Simulation summary

Calculations on Hf<sub>2</sub>TaNb<sub>2</sub>C<sub>5</sub> (C2/m, #12) with r²SCAN yield a minimum first-shell coordination distance d<sub>min</sub> of Ta of 2.240 Å and a distance from tantalum to the furthest atom in its first coordination sphere of 2.250 Å.